Computed values

According to harmonic transition-state theory on optB88-vdW//rev-vdW-DF2, the reaction RhCp(CO)2* → RhCp(CO)* + CO* on Rh(211) precovered with 7.9 NH per nm² (in-plane cell area 1.78 nm²) (remark: the same calculation in rev-vdW-DF2 missed its lab check on clean surfaces' barriers; the barrier may be too high, as the path starts above the reactants' lowest state; may be too fast, as any rise to the separated fragments isn't counted) has a log10 of the unblocked reaction probability per gas-surface encounter at 300 °C (no blocking by the layer) of 0.0. According to harmonic transition-state theory on RPBE//rev-vdW-DF2, the surface reaction in which Ir(cod)(Cp)* splits into Ir(cyclo[CCHCHCHCH])(cod)* and H* on an Ir(211) slab (cod: 1,5-cyclooctadiene) (remark: the barrier may be far too high, as the path may not begin at the reactant's lowest pose; DFT didn't follow the whole path) has a base-10 logarithm of the reactive sticking coefficient at 300 °C of -6.0.